Simulation summary

formula; space group; system; method; remark; result
orthorhombic antimony triselenide; Pnma, No. 62; W interstitial; r²SCAN+rVV10; the guest may have taken a host atom's site; Bader charge of the W atom in charge state +2 1.22 e
Ga7AlAs8; F-43m; W on Al's site, an ordered alloy; r2SCAN; this charge state isn't settled; Bader charge of the W atom in charge state 0 0.87 e